Crystal, Case, Method, Remark, Result
N(CH3)2 adlayer on the Si-terminated Mo5Si3 (110) facet, surface cell area 1.01 nm², rev-vdW-DF2, "not checked against measurements; the surface itself rearranges; a forced packing, past saturation", "mean formation energy per adsorbate at 8.0 per nm², referenced to CH4(g), NH3(g) and H2(g) 2.89 eV"
atomic hydrogen adsorbed as a layer on Al/Ir-terminated IrAl(110), surface cell area 1.02 nm², RPBE//rev-vdW-DF2, not checked against measurements, "E_f per adsorbate at 15.6 nm⁻² (average, referenced to H2(g)) -0.41 eV; E_f per adsorbate at 17.6 nm⁻² (average, referenced to H2(g)) -0.29 eV; E_f per adsorbate at 21.5 nm⁻² (average, referenced to H2(g)) -0.09 eV; E_f per adsorbate at 23.5 nm⁻² (average, referenced to H2(g)) -0.01 eV"